Computed values

We ran r²SCAN with half a core hole on an O atom (neighbours Zn at 1.95 Å (which has 4 O), Zn at 1.96 Å (4 O), Zn at 2.00 Å (4 O), Ga at 2.11 Å (5 O)) in amorphous ternary oxide containing gallium and zinc in a mole ratio of 1 to 5 (defect-free, quenched sample 3, 1 eV broadening, energy scale calibrated to ZnO's measured peak) (remark: not checked against measurements; a learned potential made the glass) and found that its O K-edge absorption cross section at the 1st of 2 peaks is 1.20 Mb and its O K-edge absorption cross section at the 2nd of 2 peaks is 0.61 Mb.
We ran r²SCAN with a full core hole on an O atom (neighbours Ga at 1.83 Å (which has 4 O), Ga at 1.85 Å (4 O), Zn at 1.97 Å (4 O)) in amorphous ternary oxide containing gallium and zinc in a mole ratio of 2 to 1 (defect-free, quenched sample 5, 1 eV broadening, energy scale calibrated to ZnO's measured peak) (remark: not checked against measurements; a learned potential made the glass) and found that its O K-edge absorption cross section at the 1st of 3 peaks is 1.09 Mb, its O K-edge absorption cross section at the 2nd of 3 peaks is 1.12 Mb and its oxygen K-edge X-ray absorption cross section at peak 3 of 3 is 0.37 Mb.
We ran r²SCAN with a full core hole on an O atom (of a hydroxyl; neighbours In at 2.12 Å (which has 5 O), Zn at 2.24 Å (5 O), In at 2.28 Å (6 O); H at 1.009 Å; 1.01 Å from the defect) at interstitial H (charge +1; as a hydroxyl; nearest metals Zn at 2.5 Å, In at 2.7 Å, In at 2.7 Å, In at 2.7 Å and Zn at 2.9 Å) in amorphous InGaZnO_x (In/Ga/Zn molar ratio 2/1/3) (1 eV broadening, energy scale calibrated to ZnO's measured peak) (remark: not checked against measurements; a learned potential made the glass; includes a lasting rearrangement of the glass) and found that its O K-edge absorption cross section at the 1st of 2 peaks is 0.82 Mb and its O K-edge absorption cross section at the 2nd of 2 peaks is 1.55 Mb.
We ran LAK with a full core hole on r²SCAN geometries on an O atom (neighbours Ga at 1.87 Å (which has 4 O), Ga at 1.89 Å (4 O), Zn at 2.08 Å (4 O), Zn at 2.10 Å (4 O)) in amorphous ternary oxide containing gallium and zinc in a mole ratio of 1 to 2 (defect-free, quenched sample 7, 1 eV broadening, energy scale calibrated to ZnO's measured peak) (remark: not checked against measurements; a learned potential made the glass) and found that its O K-edge absorption cross section at the 1st of 3 peaks is 1.17 Mb, its O K-edge absorption cross section at the 2nd of 3 peaks is 1.21 Mb and its oxygen K-edge X-ray absorption cross section at peak 3 of 3 is 0.34 Mb.
We ran r²SCAN with half a core hole on an O atom (neighbours Zn at 1.88 Å (which has 4 O), Zn at 1.94 Å (4 O), Zn at 1.97 Å (4 O), Zn at 1.99 Å (4 O)) in amorphous ternary oxide containing indium and zinc in a mole ratio of 1 to 3 (defect-free, quenched sample 6, 1 eV broadening, energy scale calibrated to ZnO's measured peak) (remark: not checked against measurements; a learned potential made the glass) and found that its absorption cross-section at the only O K-edge peak is 1.53 Mb.
When an O atom (neighbours Zn at 1.92 Å (which has 4 O), Zn at 1.93 Å (4 O), Zn at 1.95 Å (4 O), Zn at 1.99 Å (4 O)) in amorphous In-Zn oxide (In:Zn = 2:1) (defect-free, quenched sample 3, 1 eV broadening, energy scale calibrated to ZnO's measured peak) is calculated with r²SCAN with a full core hole (remark: not checked against measurements; a learned potential made the glass), the absorption cross-section at the only O K-edge peak is 1.50 Mb.
We ran r²SCAN with a full core hole on an O atom (of a hydroxyl; neighbours Ga at 1.87 Å (which has 4 O), In at 2.19 Å (6 O), In at 2.60 Å (5 O); H at 0.993 Å; 0.99 Å from the defect) at interstitial H (charge +1; as a hydroxyl; nearest metals Ga at 2.3 Å, Ga at 2.6 Å, In at 2.7 Å, Ga at 2.9 Å and Ga at 3.1 Å) in low-density amorphous InGaZnO4 (4.75 g/cm³) (1 eV broadening, energy scale calibrated to ZnO's measured peak) (remark: not checked against measurements; a learned potential made the glass; includes a lasting rearrangement of the glass) and found that its O K-edge absorption cross section at the 1st of 3 peaks is 1.12 Mb, its O K-edge absorption cross section at the 2nd of 3 peaks is 1.18 Mb and its oxygen K-edge X-ray absorption cross section at peak 3 of 3 is 0.47 Mb.
When an O atom (neighbours Ga at 1.82 Å (which has 4 O), Zn at 2.06 Å (4 O), Zn at 2.06 Å (4 O), Zn at 2.07 Å (4 O)) in amorphous InGaZnO_x (In/Ga/Zn molar ratio 1/1/2) (defect-free, quenched sample 7, 1 eV broadening, energy scale calibrated to ZnO's measured peak) is calculated with r²SCAN with half a core hole (remark: not checked against measurements; a learned potential made the glass), the O K-edge absorption cross section at the 1st of 4 peaks is 1.12 Mb, the O K-edge absorption cross section at the 2nd of 4 peaks is 0.92 Mb, the oxygen K-edge X-ray absorption cross section at peak 3 of 4 is 0.88 Mb and the σ_abs at the 4th of 4 O K-edge maxima is 0.59 Mb.
We ran r²SCAN with a full core hole on an O atom (neighbours Zn at 1.96 Å (which has 4 O), Zn at 1.99 Å (4 O), In at 2.20 Å (5 O), In at 2.26 Å (6 O)) in amorphous ternary oxide containing indium and zinc in a mole ratio of 1 to 2 (defect-free, quenched sample 2, 1 eV broadening, energy scale calibrated to ZnO's measured peak) (remark: not checked against measurements; a learned potential made the glass) and found that its O K-edge absorption cross section at the 1st of 3 peaks is 0.96 Mb, its O K-edge absorption cross section at the 2nd of 3 peaks is 0.55 Mb and its oxygen K-edge X-ray absorption cross section at peak 3 of 3 is 0.40 Mb.
We ran r²SCAN with half a core hole on an O atom (neighbours Ga at 1.85 Å (which has 4 O), Ga at 1.86 Å (4 O), Ga at 1.96 Å (5 O); 3.0 Å from the defect) at an O vacancy (charge +2; the missing O was bonded to 3 Ga; nearest metals Ga at 2.2 Å, Ga at 2.6 Å, Ga at 2.6 Å, Ga at 3.1 Å and Ga at 3.2 Å) in amorphous ternary oxide containing indium and gallium in a mole ratio of 1 to 2 (1 eV broadening, energy scale calibrated to ZnO's measured peak) (remark: not checked against measurements; a learned potential made the glass; includes a lasting rearrangement of the glass) and found that its O K-edge absorption cross section at the 1st of 2 peaks is 1.20 Mb and its O K-edge absorption cross section at the 2nd of 2 peaks is 0.60 Mb.
We ran LAK with a full core hole on r²SCAN geometries on an O atom (of a hydroxyl; neighbours In at 2.11 Å (which has 6 O), In at 2.20 Å (6 O), In at 2.33 Å (6 O); H at 0.974 Å; 0.97 Å from the defect) at interstitial H (charge +1; as a hydroxyl; nearest metals In at 2.5 Å, In at 2.6 Å, In at 2.6 Å, In at 3.0 Å and In at 3.4 Å) in amorphous-phase In2O3 (1 eV broadening, energy scale calibrated to ZnO's measured peak) (remark: not checked against measurements; a learned potential made the glass) and found that its O K-edge absorption cross section at the 1st of 2 peaks is 2.02 Mb and its O K-edge absorption cross section at the 2nd of 2 peaks is 0.78 Mb.
We ran LAK with a full core hole on r²SCAN geometries on an O atom (neighbours Zn at 2.04 Å (which has 4 O), Ga at 2.07 Å (5 O), In at 2.17 Å (5 O), In at 2.24 Å (6 O)) in amorphous InGaZnO_x (In/Ga/Zn molar ratio 1/3/6) (defect-free, quenched sample 6, 1 eV broadening, energy scale calibrated to ZnO's measured peak) (remark: not checked against measurements; a learned potential made the glass) and found that its O K-edge absorption cross section at the 1st of 3 peaks is 0.95 Mb, its O K-edge absorption cross section at the 2nd of 3 peaks is 1.04 Mb and its oxygen K-edge X-ray absorption cross section at peak 3 of 3 is 0.37 Mb.
When an O atom (neighbours Ga at 1.89 Å (which has 4 O), In at 2.25 Å (6 O), In at 2.26 Å (6 O), In at 2.36 Å (6 O)) in amorphous ternary oxide containing indium and gallium in a mole ratio of 2 to 1 (defect-free, quenched sample 8, 1 eV broadening, energy scale calibrated to ZnO's measured peak) is calculated with r²SCAN with a full core hole (remark: not checked against measurements; a learned potential made the glass), the O K-edge absorption cross section at the 1st of 3 peaks is 1.19 Mb, the O K-edge absorption cross section at the 2nd of 3 peaks is 0.92 Mb and the oxygen K-edge X-ray absorption cross section at peak 3 of 3 is 1.00 Mb.
When an O atom (neighbours In at 2.01 Å (which has 4 O), Zn at 2.01 Å (4 O), Zn at 2.12 Å (4 O), Zn at 2.27 Å (4 O); 2.29 Å from the defect) at an O vacancy (charge 0; the missing O was bonded to 1 In and 3 Zn; nearest metals Zn at 1.7 Å, Zn at 1.9 Å, Zn at 2.0 Å, In at 2.6 Å and Zn at 3.1 Å) in amorphous ternary oxide containing indium and zinc in a mole ratio of 1 to 5 (1 eV broadening, energy scale calibrated to ZnO's measured peak) is calculated with r²SCAN with half a core hole (remark: not checked against measurements; a learned potential made the glass; it may ionize in a larger cell), the O K-edge absorption cross section at the 1st of 4 peaks is 0.58 Mb, the O K-edge absorption cross section at the 2nd of 4 peaks is 0.95 Mb, the oxygen K-edge X-ray absorption cross section at peak 3 of 4 is 0.88 Mb and the σ_abs at the 4th of 4 O K-edge maxima is 0.82 Mb.
When an O atom (neighbours In at 1.99 Å (which has 5 O), In at 2.07 Å (5 O), In at 2.11 Å (5 O)) in amorphous ternary oxide containing indium and zinc in a mole ratio of 5 to 1 (defect-free, quenched sample 2, 1 eV broadening, energy scale calibrated to ZnO's measured peak) is calculated with r²SCAN with a full core hole (remark: not checked against measurements; a learned potential made the glass), the O K-edge absorption cross section at the 1st of 5 peaks is 0.88 Mb, the O K-edge absorption cross section at the 2nd of 5 peaks is 0.69 Mb, the oxygen K-edge X-ray absorption cross section at peak 3 of 5 is 0.60 Mb, the σ_abs at the 4th of 5 O K-edge maxima is 0.40 Mb and the σ_abs at the 5th of 5 O K-edge maxima is 0.42 Mb.
We ran LAK with a full core hole on r²SCAN geometries on an O atom (of a hydroxyl; neighbours Ga at 1.85 Å (which has 4 O), In at 2.12 Å (6 O); H at 1.019 Å; 1.02 Å from the defect) at interstitial H (charge +1; as a hydroxyl; nearest metals Ga at 2.4 Å, Ga at 2.5 Å, In at 2.5 Å, Ga at 2.7 Å and Ga at 3.3 Å) in amorphous In-Ga oxide (In:Ga = 1:5) (1 eV broadening, energy scale calibrated to ZnO's measured peak) (remark: not checked against measurements; a learned potential made the glass) and found that its O K-edge absorption cross section at the 1st of 2 peaks is 1.59 Mb and its O K-edge absorption cross section at the 2nd of 2 peaks is 0.43 Mb.
When an O atom (of a hydroxyl; neighbours Ga at 1.87 Å (which has 4 O), Ga at 1.91 Å (4 O); H at 1.009 Å; 1.01 Å from the defect) at interstitial H (charge +1; as a hydroxyl; nearest metals Ga at 2.4 Å, Ga at 2.5 Å, Ga at 2.5 Å, Zn at 3.0 Å and Ga at 3.1 Å) in amorphous ternary oxide containing gallium and zinc in a mole ratio of 5 to 1 (1 eV broadening, energy scale calibrated to ZnO's measured peak) is calculated with LAK with a full core hole on r²SCAN geometries (remark: not checked against measurements; a learned potential made the glass), the absorption cross-section at the only O K-edge peak is 1.68 Mb.
When an O atom (neighbours Ga at 1.82 Å (which has 5 O), Ga at 1.92 Å (5 O), Ga at 1.98 Å (5 O); 2.2 Å from the defect) at an O vacancy (charge 0; the missing O was bonded to 3 Ga; nearest metals Ga at 1.4 Å, Ga at 1.5 Å, Ga at 2.8 Å, Ga at 3.2 Å and Ga at 3.3 Å) in amorphous-phase Ga2O3 (1 eV broadening, energy scale calibrated to ZnO's measured peak) is calculated with r²SCAN with a full core hole (remark: not checked against measurements; a learned potential made the glass), the O K-edge absorption cross section at the 1st of 3 peaks is 1.44 Mb, the O K-edge absorption cross section at the 2nd of 3 peaks is 0.72 Mb and the oxygen K-edge X-ray absorption cross section at peak 3 of 3 is 0.70 Mb.
We ran r²SCAN with half a core hole on an O atom (neighbours Ga at 1.89 Å (which has 4 O), In at 2.06 Å (5 O), In at 2.16 Å (6 O)) in amorphous InGaZnO_x (In/Ga/Zn molar ratio 3/2/1) (defect-free, quenched sample 8, 1 eV broadening, energy scale calibrated to ZnO's measured peak) (remark: not checked against measurements; a learned potential made the glass) and found that its O K-edge absorption cross section at the 1st of 2 peaks is 0.97 Mb and its O K-edge absorption cross section at the 2nd of 2 peaks is 1.00 Mb.
When an O atom (neighbours Ga at 1.87 Å (which has 4 O), Ga at 1.91 Å (6 O), In at 2.02 Å (4 O)) in amorphous InGaZnO_x (In/Ga/Zn molar ratio 1/4/1) (defect-free, quenched sample 6, 1 eV broadening, energy scale calibrated to ZnO's measured peak) is calculated with r²SCAN with a full core hole (remark: not checked against measurements; a learned potential made the glass), the O K-edge absorption cross section at the 1st of 5 peaks is 0.86 Mb, the O K-edge absorption cross section at the 2nd of 5 peaks is 0.82 Mb, the oxygen K-edge X-ray absorption cross section at peak 3 of 5 is 0.82 Mb, the σ_abs at the 4th of 5 O K-edge maxima is 0.63 Mb and the σ_abs at the 5th of 5 O K-edge maxima is 0.55 Mb.
We ran r²SCAN with a full core hole on an O atom (neighbours Ga at 1.83 Å (which has 4 O), Ga at 1.94 Å (5 O), Zn at 2.25 Å (5 O), In at 2.38 Å (6 O); 2.39 Å from the defect) at an O vacancy (charge +2; the missing O was bonded to 2 Ga and 1 Zn; nearest metals Zn at 1.6 Å, Ga at 2.4 Å, Ga at 2.7 Å, Zn at 3.5 Å and Ga at 3.5 Å) in amorphous InGaZnO_x (In/Ga/Zn molar ratio 2/3/1) (1 eV broadening, energy scale calibrated to ZnO's measured peak) (remark: not checked against measurements; a learned potential made the glass) and found that its O K-edge absorption cross section at the 1st of 3 peaks is 1.12 Mb, its O K-edge absorption cross section at the 2nd of 3 peaks is 0.85 Mb and its oxygen K-edge X-ray absorption cross section at peak 3 of 3 is 0.40 Mb.
We ran r²SCAN with a full core hole on an O atom (neighbours Ga at 1.87 Å (which has 4 O), In at 2.06 Å (4 O), In at 2.09 Å (5 O)) in amorphous In-Ga-Zn oxide (In:Ga:Zn = 2:1:2) (defect-free, quenched sample 7, 1 eV broadening, energy scale calibrated to ZnO's measured peak) (remark: not checked against measurements; a learned potential made the glass) and found that its O K-edge absorption cross section at the 1st of 3 peaks is 0.78 Mb, its O K-edge absorption cross section at the 2nd of 3 peaks is 0.74 Mb and its oxygen K-edge X-ray absorption cross section at peak 3 of 3 is 0.94 Mb.
When an O atom (neighbours Ga at 1.88 Å (which has 4 O), Ga at 2.15 Å (6 O), In at 2.18 Å (6 O), In at 2.38 Å (6 O)) in amorphous ternary oxide containing indium and gallium in a mole ratio of 3 to 1 (defect-free, quenched sample 5, 1 eV broadening, energy scale calibrated to ZnO's measured peak) is calculated with r²SCAN with a full core hole (remark: not checked against measurements; a learned potential made the glass), the O K-edge absorption cross section at the 1st of 3 peaks is 1.13 Mb, the O K-edge absorption cross section at the 2nd of 3 peaks is 0.84 Mb and the oxygen K-edge X-ray absorption cross section at peak 3 of 3 is 0.65 Mb.
When an O atom (neighbours Ga at 1.78 Å (which has 4 O), Ga at 1.80 Å (4 O); 3.77 Å from the defect) at an O vacancy (charge 0; the missing O was bonded to 1 In and 2 Ga; nearest metals Ga at 1.4 Å, Ga at 1.5 Å, In at 3.3 Å, In at 3.4 Å and Ga at 3.5 Å) in amorphous InGaZnO_x (In/Ga/Zn molar ratio 1/2/1) (1 eV broadening, energy scale calibrated to ZnO's measured peak) is calculated with r²SCAN with a full core hole (remark: not checked against measurements; a learned potential made the glass; includes a lasting rearrangement of the glass), the O K-edge absorption cross section at the 1st of 4 peaks is 0.98 Mb, the O K-edge absorption cross section at the 2nd of 4 peaks is 0.83 Mb, the oxygen K-edge X-ray absorption cross section at peak 3 of 4 is 0.43 Mb and the σ_abs at the 4th of 4 O K-edge maxima is 0.44 Mb.